DFT results

* amorphous Al2O3 on amorphous InGaZnO4, Al atom (bonded to 4 O at 1.70 to 1.84 Å; 3.0 Å from the defect's centre; 1.9 Å into the amorphous Al2O3 from the interface) at an O vacancy with added S (charge +2; 0.7 Å into the amorphous InGaZnO4 from the interface) in a stack: PBEsol ΔSCF on HSE06 geometries (remark: atoms' shifts narrowly missed their lab check; one small model of the interface; includes a wider rearrangement of the stack; atoms move off their sites; the frozen core made Al's shifts 12% off in test molecules) Al 2p CLS vs. mean BE inside defect-free a-Al₂O₃ 0.49 eV, ΔE_init(Al 2p) relative to the mean binding energy inside defect-free a-Al₂O₃ 0.58 eV, final-state term in ΔEB(Al 2p), taking the interior mean of the defect-free amorphous Al₂O₃ as zero -0.09 eV
* a-Al₂O₃ on a-InGa₃Zn₂O₈, Al atom (bonded to 4 O at 1.74 to 1.78 Å; 2.2 Å from the defect's centre; 0.1 Å into the amorphous InGa3Zn2O8 from the interface) at an O vacancy (charge 0; 0.2 Å into the amorphous InGa3Zn2O8 from the interface) in a stack: HSE06 ΔSCF (remark: atoms' shifts narrowly missed their lab check; one small model of the interface; the frozen core made Al's shifts 12% off in test molecules) Al 2p BE shift vs. the same atom without the defect -0.09 eV
* amorphous Al₂O₃ sandwiched between Mo(110) electrodes with 6.2 additional O atoms/nm², Al atom (bonded to 4 O at 1.76 to 2.04 Å and 1 N at 1.85 Å; bonded to the added N; 2.6 Å into the amorphous Al2O3 from the electrode's outer plane) at N on O's site (1.0 Å outside the electrode's outer plane) in a stack: PBEsol ΔSCF on r²SCAN geometries (remark: atoms' shifts narrowly missed their lab check; one small model of the interface; the stack has a lower, rebuilt form; includes a wider rearrangement of the stack; atoms move off their sites; the shift's zero is unsure by a few tenths of an eV; the frozen core made Al's shifts 12% off in test molecules) Al 2p core-level shift (CLS) referenced to the average binding energy 3 to 5.5 Å from the metal in amorphous Al₂O₃ with the defect absent -1.14 eV, initial-state term of ΔEB(Al 2p) relative to the mean EB at 3–5.5 Å from the metal in defect-free amorphous Al₂O₃ -0.69 eV, final-state relaxation contribution to the Al 2p BE shift relative to the average for atoms 3 to 5.5 Å from the metal in pristine amorphous Al₂O₃ -0.45 eV
* anatase TiO₂, Al_Ti-Y_Ti, charge -2, atom: Al with 6 O at 1.85 to 1.94 Å, part of the defect: PBEsol ΔSCF on r²SCAN geometries (remark: such values missed their lab check, which had only other elements) ΔEB(Al 2p) relative to Al_Ti (q = -1) -0.17 eV
* AlN, Hf_Al-O_N, charge -2, atom: Al with 1 O at 1.88 Å and 3 N at 1.95 to 1.97 Å, 1.9 Å from the defect: HSE06 ΔSCF on r²SCAN geometries (remark: such values missed their lab check, which had only other elements) binding-energy shift of the Al 2p photoemission peak from its position in the defect-free material -1.41 eV
* TaN(001)/a-Al₂O₃/TaN(001) stack, Al atom (bonded to 5 O at 1.82 to 2.05 Å; 3.1 Å into the amorphous Al2O3 from the electrode's outer plane) in a stack: LAK ΔSCF on r²SCAN geometries (remark: atoms' shifts narrowly missed their lab check; one small model of the interface; the stack has a lower, rebuilt form; the shift's zero is unsure by a few tenths of an eV; the frozen core made Al's shifts 12% off in test molecules) Al 2p CLS vs. mean BE in a-Al₂O₃ at 3–5.5 Å from the metal 0.39 eV